crystal; system; method; remark; result
a parallel bilayer of GaSe-type AlSe on HfSe2 in AbC BccB stacking; sites lettered from the bottom, anions in capitals, strained to a common lattice; HSE06-D3(BJ) on r2SCAN+rVV10 geometries; "not checked against measurements; sensitive to the layer spacing, which this method didn't relax"; energy relative to AbC AbbA stacking 19.43 meV per unit cell
bilayer of GaSe-type Ga2SeTe (Se-Ga-Ga-Te from the bottom) on SnSe2 in AbC BccB stacking; stacking order: bottom → top, anions: uppercase, in-plane lattices: strained to match; LDA; "not checked against measurements; rough, as the gap is nearly or fully closed"; "energy relative to AbC AbbA stacking 13.97 meV per unit cell; interlayer separation measured between the facing planes of atoms 2.964 Å; potential step (top vacuum minus bottom vacuum) 573.3 mV; interlayer shear frequency ω_S in the rigid-layer model 14.7 1/cm; interlayer breathing frequency ω_LB in the rigid-layer model 27.2 1/cm"